DFT results

Within r2SCAN, a neutral oxygen vacancy in La2CuAlO6 in R-3, #148 (O-rich conditions) is found to have a defect formation enthalpy ΔH_f of 2.13 eV.